cubic perovskite potassium niobate, ε$_{biax}$ = +2% in the (001) plane; HSE06@PBE; computed VBM–CBM gap: 3.3 eV
NbReS$_{4}$ (P-6m2, #187); PBE+D3(BJ); density of electronic states g(E) within roughly 0.2 eV on either side of the Fermi level: 0.711 states/eV per atom; spin polarization ratio near the Fermi energy: 10.20 %; maximum local spin moment: 0.199 μB
HfZrTiSiO8 (P2), -2% biaxial strain in the (100) plane; DFT-LDA (remark: doubtful); m$_{h}$* (harmonic average over directions): 2.492 m_e
VSi (Cmmm, #65), same cell size and shape as TiSi; GGA-PBE; density of electronic states g(E) within roughly 0.2 eV on either side of the Fermi level: 1.006 states/eV per atom
InSbTe$_{3}$, sheet, biaxially strained in plane by +3.2%; MACE-MPA-0 (machine-learned potential); strain energy: 12.46 meV atom⁻¹; average in-plane stress (tensile positive): 1.812 N/m
LiAsSe$_{2}$ (C2/m, #12); r2SCAN+D3(BJ); effective mass of electrons: 0.41 m_e
InGaAs$_{2}$ (R3m, #160), same cell size and shape as InGaP$_{2}$; GGA-PBEsol; computed VBM–CBM gap: 0.2 eV; vs expt.: Ga0.5In0.5As (alloy): band gap 0.8 eV (polycrystal, 100 K, direct, n = 5e16 to 2.5e18 cm-3, photoconductivity)
Pd9In2Sn (P-3m1), on the lattice of Ag9In2Sn; r2SCAN meta-GGA (remark: doubtful); density of electronic states g(E) within roughly 0.4 eV on either side of the Fermi level: 0.601 states/eV per atom